Computed values

At the PBEsol+DMFT level, VTaP2 (Imm2, no. 44) shows a maximum long-time d-shell magnetic moment in the paramagnetic phase of 0.013 μB, a max. d-shell μ_inst of 1.837 μB and a quasiparticle mass enhancement of 1.135.